| Crystal | Space group | Case | Theory | Specific surface energy [J/m^2] |
|---|---|---|---|---|
| La2B4O9 | P-1 | (110) face | DFT-r2SCAN | 0.80 |
| PdLa2CaO6 | P21/c | (11-2) face | DFT-r2SCAN | 1.22 |